Crystal  Case  Theory  Remark  In 3d BE shift vs. mean In BE of the defect-free film [eV]
a-InGaZnO4 (cooling rate 3 K/ps)  In atom (neighbours O at 2.16, 2.19, 2.20, 2.21 and 2.24 Å; H at 1.89 Å; nearest metal Ga at 3.09 Å; 1.89 Å from the defect) at interstitial H (charge -1; as H on metal; nearest metals In at 1.9 Å, In at 2.0 Å, Ga at 2.7 Å, Ga at 2.8 Å and Zn at 3.0 Å)  HSE06 ΔSCF on r2SCAN geometries  not checked against measurements; a learned potential made the glass; usually not the lowest form at this charge; without the cell's charged background, about 0.2 eV higher per unit of positive charge  -0.25